Calculated properties

Compound	Space group	Functional	ΔHf [eV atom⁻¹]
MnInGaS4	No. 160	r²SCAN+rVV10	-0.82
CsIn3O5	No. 62	r²SCAN	-1.80
Y5AlTe4	I4/m	r²SCAN+rVV10	-1.37
Sr3Pd2Sb4	No. 12	r²SCAN+rVV10	-0.92
La4Ce3TbN8	R-3m	r²SCAN	-1.64
CoPO4·H2O	C2/c	r²SCAN+U	-1.68
Y4ZrZn5	No. 123	r²SCAN	-0.36
C8H12CuN6O6S2	No. 14	r²SCAN+rVV10	-0.14
K2NiPt3O6	No. 166	r²SCAN+U	-1.08
NbTe2	R3m	r²SCAN+rVV10	-0.54
C9H16B9NO	No. 2	r²SCAN+rVV10	-0.15
Sc2OsIr	No. 225	r²SCAN	-0.77
BaAcNpN4	I4mm	r²SCAN	-1.23
CsGaUS4	No. 11	r²SCAN+rVV10	-1.46
Ba4Nb4O11	No. 65	r²SCAN	-2.93
Rb3KTh2Se6	C2/m	r²SCAN+rVV10	-1.80